Calculated properties

| Formula | Space group | System | Method | Remark | Result | experiment |
|---|---|---|---|---|---|---|
| tetragonal NaLiGa2Te4 (sodium lithium gallium telluride) | No. 82 | (1 0 0)-oriented surface, film thickness 10.1 Å | SevenNet-l3i5 (machine-learned potential) | - | E_surf 0.29 J m⁻² | - |
| hexagonal La2O3 (11-20) | - | film thickness 9.8 Å | DFT (PBE) | - | conduction band minimum below the vacuum level 1.21 eV | La2O3 (P-3m1): electron affinity 1.9 eV |
| chalcopyrite ZnGeP2 | I-42d | (110) surface, 5.8 Å film | DFT (LDA) | - | conduction band minimum below the vacuum level 5.35 eV | ZnGeP2 (I-42d): electron affinity 3.58 eV |
| tetragonal Ta-Ir-Co compound TaIrCo2 | No. 123 | neutral Co_Ta, 32-atom cell, chemical potentials of the pure elements | SevenNet-0 (machine-learned potential) | - | formation enthalpy 1.93 eV | - |
| InGaAlAs3 | Pm | neutral Al-on-Ga antisite (site 1 of 2), 24-atom cell, from the pure elements | PBE+D4 | doubtful: it includes the strain energy of another functional's geometry | formation enthalpy -0.26 eV | - |
| hexagonal In (0001) | No. 194 | film thickness 19.0 Å | DFT (PBEsol) | - | E_surf 0.42 J m⁻² | In (I4/mmm): mean surface energy 0.6 J/m² |
| mitrofanovite Pt3Te4 | R-3m | neutral Pt vacancy (next to 6 Te), 28-atom cell, Te-rich | r²SCAN+SOC | doubtful: it includes the strain energy of another functional's geometry | formation enthalpy 1.95 eV | - |
| orthorhombic CoCuInSb (cobalt copper indium antimonide) | No. 31 | As_Sb, dopant: As, 12.5% | DFT (PBE) | - | mean density of states in a window of roughly ±0.4 eV centred on EF 0.619 states/eV per atom | - |